First-principles data

r2SCAN predicts that Se segregated at the Σ5 (210)[001] symmetric tilt grain boundary in fcc Cu (most stable site, one solute atom per 0.86 nm²) has a shortest Se-Cu distance from the solute of 2.29 Å, a q_Bader of the Se solute of -0.58 e and a Voronoi polyhedral volume of the Se solute atom of 13.0 Å^3.